{"formula": "BaPdO3", "sg": "C2/m", "case": "(010) surface, 11.3 Å film", "xc": "DFT-HSE06", "mean distance to the nearest neighbour [Å]": 2.122, "distance between the film's outermost nuclei [Å]": 10.77, "shortest distance between two atoms [Å]": 1.956}